Computed values

HSE06+BSE run on Al6TeSe2S3 (space group P3m1), on the lattice of Ga6TeSe2S3 finished: median energy of optical excitations = 5.315 eV
SCAN run on Al2Ga2P3As (space group P3m1) finished: median energy of optical excitations = 4.913 eV
AM05 run on BeCd₃Se₂Te₂ (space group Pmm2), on the lattice of BeHg3Se2Te2 finished: median energy of optical excitations = 4.482 eV
r²SCAN-L run on Mg2Sn3ZnO6 (space group Pm) finished: median energy of optical excitations = 5.027 eV
r2SCAN run on Al₅P₂As₃ (space group I4̄m2), at 2 GPa finished: median energy of optical excitations = 5.139 eV
PBEsol run on BaAgPTe4 (space group I-4) (remark: doubtful: it relaxed to a cell whose proportions differ from the given one's by over 8%) finished: median energy of optical excitations = 2.544 eV
PBEsol run on TlAu₂PO₄ (space group I4̄2m), on the lattice of KAu2PO4 finished: median energy of optical excitations = 4.445 eV
PBEsol run on NaLi₂AcP₂ (space group P3̄m1), +0.8% uniaxial strain along [0001] finished: median energy of optical excitations = 3.471 eV, strain energy E_s = 0.284 meV per atom, uniaxial stress σ (positive in tension) = 0.656 GPa
G0W0+BSE run on Pb3MgS4 (space group Cmmm) finished: median energy of optical excitations = 3.572 eV
TASK run on Sb₂TeO₆ (space group Aea2) finished: median energy of optical excitations = 7.923 eV
r2SCAN run on MgGa₂Te₄ (space group Fmm2) finished: median energy of optical excitations = 4.476 eV
PBEsol run on BiSc₃O₆ (space group R3̄) finished: median energy of optical excitations = 6.537 eV
r2SCAN run on CaBi₂Ta₂O₉ (space group I4/mmm) finished: median energy of optical excitations = 6.863 eV
r²SCAN+rVV10 run on Pb₃CdSe₄ (space group Amm2), at 2 GPa finished: median energy of optical excitations = 3.066 eV
PBEsol run on Pb6S2SeTe3 (space group C2/m), +1.5% biaxial strain in the (001) plane, other dimensions held finished: median energy of optical excitations = 2.157 eV, strain energy E_s = 4.487 meV per atom, average in-plane stress (tensile positive) = 1.592 GPa
r²SCAN+rVV10 run on Fr₃CsBrCl₃ (space group Amm2) finished: median energy of optical excitations = 10.85 eV
r2SCAN run on Mg₂SnSiN₄ (space group I4̄2m) finished: median energy of optical excitations = 7.676 eV
HSE06+BSE run on InAl₅P₂As₄ (space group P3m1), -1.5% biaxial strain in the (0001) plane finished: median energy of optical excitations = 4.515 eV
PBEsol run on Mg₂InSbO₆ (space group R3), +1% uniaxial strain along [0001] finished: median energy of optical excitations = 8.526 eV, strain energy E_s = 0.627 meV per atom, uniaxial stress σ (positive in tension) = 2.034 GPa
Hartree-Fock run on ThTlLiSe₃ (space group Cmcm) finished: median energy of optical excitations = 10.85 eV
evGW@r²SCAN run on Ag₂ReCl₆ (space group Fm3̄m) finished: median energy of optical excitations = 9.775 eV
r2SCAN run on Ca₃MgZn₂N₂Sb₂ (space group Pm) finished: median energy of optical excitations = 3.762 eV